1. the aqueous cleavage of the Ge-H bond of Ge(GeH3)(OH)2-H (a cluster model of germanium) by HF2⁻, 3 further explicit waters, etchant at 1 mol/L, associative path: ωB97M-V/SMD//B3LYP-D4 (remark: this method missed its lab check; ωB97M-V's barriers for Ge and SiGe are far above those from measured etch rates) gas-phase electronic term ΔE‡_gas of the Gibbs energy of activation at 25 °C -13.4 kJ/mol, continuum solvation contribution to the Gibbs energy of activation at 25 °C 69.5 kJ/mol, ΔZPVE term in ΔG‡ (25 °C) 3.3 kJ/mol, thermal contribution to the activation enthalpy (excluding zero-point energy) at 25 °C -0.1 kJ/mol, entropic contribution (−TΔS‡) to the Gibbs free energy of activation at 25 °C 54.3 kJ/mol
2. the aqueous cleavage of the Si-H bond of Si(GeH3)3-H (a cluster model of SiGe) by F⁻, 3 further explicit waters, etchant at 1 mol/L, associative path: ωB97M-V/SMD//B3LYP-D4 (remark: this method missed its lab check) gas-phase electronic term ΔE‡_gas of the Gibbs energy of activation at 25 °C 5.0 kJ/mol, continuum solvation contribution to the Gibbs energy of activation at 25 °C 67.4 kJ/mol, ΔZPVE term in ΔG‡ (25 °C) -1.4 kJ/mol, thermal contribution to the activation enthalpy (excluding zero-point energy) at 25 °C -1.4 kJ/mol, entropic contribution (−TΔS‡) to the Gibbs free energy of activation at 25 °C 59.0 kJ/mol
3. H3O⁺-assisted hydrolysis of Si(OH)3–OSiH3 (a cluster mimicking SiO2) at the Si–O bond in water, 2 further explicit waters, etchant at 1 mol/L, associative path: ωB97M-V/SMD//B3LYP-D4 (remark: this method missed its lab check; probably too high, as the hydronium must stay beside the bond) gas-phase electronic term ΔE‡_gas of the Gibbs energy of activation at 25 °C -40.6 kJ/mol, continuum solvation contribution to the Gibbs energy of activation at 25 °C 65.7 kJ/mol, ΔZPVE term in ΔG‡ (25 °C) 2.1 kJ/mol, thermal contribution to the activation enthalpy (excluding zero-point energy) at 25 °C -1.8 kJ/mol, entropic contribution (−TΔS‡) to the Gibbs free energy of activation at 25 °C 54.1 kJ/mol
4. aqueous reaction in which HF breaks the Ge-Ge bond of the Ge model cluster GeH(GeH3)(OH)-GeH3, 3 further explicit waters, etchant at 1 mol/L, direct path with no adduct: ωB97M-V/SMD//B3LYP-D4 (remark: this method missed its lab check; ωB97M-V's barriers for Ge and SiGe are far above those from measured etch rates) gas-phase electronic term ΔE‡_gas of the Gibbs energy of activation at 25 °C 126.9 kJ/mol, continuum solvation contribution to the Gibbs energy of activation at 25 °C -32.4 kJ/mol, ΔZPVE term in ΔG‡ (25 °C) -8.4 kJ/mol, thermal contribution to the activation enthalpy (excluding zero-point energy) at 25 °C 1.8 kJ/mol, entropic contribution (−TΔS‡) to the Gibbs free energy of activation at 25 °C 46.4 kJ/mol
5. the aqueous cleavage of the Si-N bond of Si(OH)3-NH2 (a cluster model of silicon nitride) by H3PO4, 3 further explicit waters, etchant at 1 mol/L, associative path: ωB97M-V/SMD//B3LYP-D4 (remark: this method missed its lab check; ωB97M-V's Si-N barriers are far below those from measured etch rates) gas-phase electronic term ΔE‡_gas of the Gibbs energy of activation at 25 °C -22.7 kJ/mol, continuum solvation contribution to the Gibbs energy of activation at 25 °C 58.5 kJ/mol, ΔZPVE term in ΔG‡ (25 °C) -9.0 kJ/mol, thermal contribution to the activation enthalpy (excluding zero-point energy) at 25 °C 0.5 kJ/mol, entropic contribution (−TΔS‡) to the Gibbs free energy of activation at 25 °C -1.0 kJ/mol
6. Mo-O bond breaking by H2O in the water-solvated MoO2(OH)-OMoO2OH cluster model of MoO3, 3 further explicit waters, in pure water, hydrolysis: ωB97M-V/SMD//B3LYP-D4 (remark: this method missed its lab check; rough, as its top isn't a saddle; the metal has fewer neighbors than in many solids, so may react far more easily than its film; the metal may hold too few waters; ωB97M-V's barriers on metals are below measured ones; forms with a further bridge, which can be much lower, were left out) gas-phase electronic term ΔE‡_gas of the Gibbs energy of activation at 25 °C -21.5 kJ/mol, continuum solvation contribution to the Gibbs energy of activation at 25 °C -20.3 kJ/mol, ΔZPVE term in ΔG‡ (25 °C) 12.8 kJ/mol, thermal contribution to the activation enthalpy (excluding zero-point energy) at 25 °C -6.3 kJ/mol, entropic contribution (−TΔS‡) to the Gibbs free energy of activation at 25 °C 60.7 kJ/mol
7. the aqueous cleavage of the Si-O bond of Si(CH3)2(OH)-OSiH3 (a cluster model of a low-k organosilicate) by acid hydrolysis with H3O⁺, 3 further explicit waters, etchant at 1 mol/L, associative path: ωB97M-V/SMD//B3LYP-D4 (remark: this method missed its lab check; probably too high, as the hydronium must stay beside the bond) gas-phase electronic term ΔE‡_gas of the Gibbs energy of activation at 25 °C -25.0 kJ/mol, continuum solvation contribution to the Gibbs energy of activation at 25 °C 55.2 kJ/mol, ΔZPVE term in ΔG‡ (25 °C) 11.6 kJ/mol, thermal contribution to the activation enthalpy (excluding zero-point energy) at 25 °C -4.8 kJ/mol, entropic contribution (−TΔS‡) to the Gibbs free energy of activation at 25 °C 63.2 kJ/mol
8. aqueous cleavage of the Si-H bond of Si(OH)-H on an edge of a ten-atom cage cut from silicon and capped with H, as on a (100) face (a cluster model of silicon) by HF2⁻, 3 further explicit waters, etchant at 1 mol/L, associative path: ωB97M-V/SMD//B3LYP-D4 (remark: this method missed its lab check) gas-phase electronic term ΔE‡_gas of the Gibbs energy of activation at 25 °C -20.9 kJ/mol, continuum solvation contribution to the Gibbs energy of activation at 25 °C 50.5 kJ/mol, ΔZPVE term in ΔG‡ (25 °C) -5.7 kJ/mol, thermal contribution to the activation enthalpy (excluding zero-point energy) at 25 °C 2.6 kJ/mol, entropic contribution (−TΔS‡) to the Gibbs free energy of activation at 25 °C 49.2 kJ/mol
9. Si–O bond scission in aqueous Si(OH)2F-OSi(OH)3, a molecular model of SiO2, by H2O with the aid of HF, 3 further explicit waters, etchant at 1 mol/L, associative path: ωB97M-V/SMD//B3LYP-D4 (remark: this method missed its lab check) gas-phase electronic term ΔE‡_gas of the Gibbs energy of activation at 25 °C 56.2 kJ/mol, continuum solvation contribution to the Gibbs energy of activation at 25 °C -44.0 kJ/mol, ΔZPVE term in ΔG‡ (25 °C) 5.4 kJ/mol, thermal contribution to the activation enthalpy (excluding zero-point energy) at 25 °C -5.0 kJ/mol, entropic contribution (−TΔS‡) to the Gibbs free energy of activation at 25 °C 66.0 kJ/mol
10. oxidation by aqueous HO2⁻ of the Si-Si bond at a (100)-like SiHF-Si edge site of the H-terminated Si10 cage model of silicon, 3 further explicit waters, etchant at 1 mol/L, multistep oxidation: ωB97M-V/SMD//B3LYP-D4 (remark: this method missed its lab check) gas-phase electronic term ΔE‡_gas of the Gibbs energy of activation at 25 °C 21.3 kJ/mol, continuum solvation contribution to the Gibbs energy of activation at 25 °C 8.3 kJ/mol, ΔZPVE term in ΔG‡ (25 °C) -3.3 kJ/mol, thermal contribution to the activation enthalpy (excluding zero-point energy) at 25 °C -2.2 kJ/mol, entropic contribution (−TΔS‡) to the Gibbs free energy of activation at 25 °C 4.9 kJ/mol
11. the aqueous cleavage of the Si-O bond of Si(OH)3-OAs(OH)2 (a cluster model of arsenic-doped oxide) by OH⁻, 3 further explicit waters, etchant at 1 mol/L, associative path: ωB97M-V/SMD//B3LYP-D4 (remark: this method missed its lab check) gas-phase electronic term ΔE‡_gas of the Gibbs energy of activation at 25 °C 28.8 kJ/mol, continuum solvation contribution to the Gibbs energy of activation at 25 °C 12.0 kJ/mol, ΔZPVE term in ΔG‡ (25 °C) -4.3 kJ/mol, thermal contribution to the activation enthalpy (excluding zero-point energy) at 25 °C -3.5 kJ/mol, entropic contribution (−TΔS‡) to the Gibbs free energy of activation at 25 °C 7.7 kJ/mol
12. aqueous cleavage of the Sn-O bond of Sn(OH)3-OGa(OH)2(H2O) (a cluster model of an oxide of In, Ga, Zn or Sn, such as IGZO or ITO) by HF, 3 further explicit waters, etchant at 1 mol/L, a path on which the metal first binds the new group: ωB97M-V/SMD//B3LYP-D4 (remark: this method missed its lab check; the metal has fewer neighbors than in many solids, so may react far more easily than its film; the metal may hold too few waters; ωB97M-V's barriers on metals are below measured ones; forms with a further bridge, which can be much lower, were left out) gas-phase electronic term ΔE‡_gas of the Gibbs energy of activation at 25 °C 40.3 kJ/mol, continuum solvation contribution to the Gibbs energy of activation at 25 °C 7.7 kJ/mol, ΔZPVE term in ΔG‡ (25 °C) 2.1 kJ/mol, thermal contribution to the activation enthalpy (excluding zero-point energy) at 25 °C -3.0 kJ/mol, entropic contribution (−TΔS‡) to the Gibbs free energy of activation at 25 °C 5.8 kJ/mol
13. aqueous cleavage of the Si-O bond of Si(OH)3-OCH3 (a cluster model of deposited SiO2) by HF with H3O⁺, 3 further explicit waters, etchant at 1 mol/L, its parts already together, associative path: ωB97M-V/SMD//B3LYP-D4 (remark: this method missed its lab check) gas-phase electronic term ΔE‡_gas of the Gibbs energy of activation at 25 °C -50.3 kJ/mol, continuum solvation contribution to the Gibbs energy of activation at 25 °C 36.1 kJ/mol, ΔZPVE term in ΔG‡ (25 °C) 13.9 kJ/mol, thermal contribution to the activation enthalpy (excluding zero-point energy) at 25 °C -2.7 kJ/mol, entropic contribution (−TΔS‡) to the Gibbs free energy of activation at 25 °C 58.9 kJ/mol
14. Si–Cl bond cleavage by F⁻ in Si(SiH3)3–Cl (a cluster model of halogen-etched silicon) in aqueous solution, 6 further explicit waters, etchant at 1 mol/L, associative path: ωB97M-V/SMD//B3LYP-D4 (remark: this method missed its lab check; rough, as its top isn't a saddle) gas-phase electronic term ΔE‡_gas of the Gibbs energy of activation at 25 °C 130.6 kJ/mol, continuum solvation contribution to the Gibbs energy of activation at 25 °C -70.9 kJ/mol, ΔZPVE term in ΔG‡ (25 °C) -4.9 kJ/mol, thermal contribution to the activation enthalpy (excluding zero-point energy) at 25 °C 1.4 kJ/mol, entropic contribution (−TΔS‡) to the Gibbs free energy of activation at 25 °C -4.2 kJ/mol
15. Si–O bond cleavage in Si(OH)2F-OSi(OH)3 (a cluster model of SiO2) by OH⁻ in aqueous solution, 6 further explicit waters, etchant at 1 mol/L, associative path: ωB97M-V/SMD//B3LYP-D4 (remark: this method missed its lab check) gas-phase electronic term ΔE‡_gas of the Gibbs energy of activation at 25 °C 66.8 kJ/mol, continuum solvation contribution to the Gibbs energy of activation at 25 °C -13.5 kJ/mol, ΔZPVE term in ΔG‡ (25 °C) -7.7 kJ/mol, thermal contribution to the activation enthalpy (excluding zero-point energy) at 25 °C 1.0 kJ/mol, entropic contribution (−TΔS‡) to the Gibbs free energy of activation at 25 °C -3.0 kJ/mol
16. Si-N cleavage reaction in the SiN_x wet etch by aqueous H3PO4 (model cluster Si(NH2)3-NH2), 3 further explicit waters, etchant at 1 mol/L, associative path: ωB97M-V/SMD//B3LYP-D4 (remark: this method missed its lab check; ωB97M-V's Si-N barriers are far below those from measured etch rates) gas-phase electronic term ΔE‡_gas of the Gibbs energy of activation at 25 °C 110.5 kJ/mol, continuum solvation contribution to the Gibbs energy of activation at 25 °C -75.1 kJ/mol, ΔZPVE term in ΔG‡ (25 °C) 4.2 kJ/mol, thermal contribution to the activation enthalpy (excluding zero-point energy) at 25 °C -1.8 kJ/mol, entropic contribution (−TΔS‡) to the Gibbs free energy of activation at 25 °C 3.4 kJ/mol